DFT results

| Compound | Symmetry | Case | Theory | Remark | Result |
|---|---|---|---|---|---|
| Zn6S3Se2Te | Cm, No. 8 | substitutional antimony on the sulfur site (site 2 of 3), 1 in 9 | OFR2 | doubtful: the moment doesn't fit the electron count, so bands are partly filled on this k-mesh | total spin magnetic moment of the cell 0.867 μB; maximum site-projected spin moment 0.192 μB |
| TaMo5Ir6 | Pmm2, No. 25 | - | PBEsol | - | formation enthalpy -0.38 eV/atom |